DFT-PBEsol gives corundum vanadium(III) oxide (uniaxially strained by +2.4% along [0001], zero transverse strain) a calculated bandgap energy of 0.00 eV. Experiment gives unstrained V2O3 (monoclinic, C2/c) an optical gap of 0.66 eV (low-temperature insulating phase).
DFT (LDA) gives GaAl2As3 (Cmcm) (at 6 GPa) a calculated bandgap energy of 0.00 eV.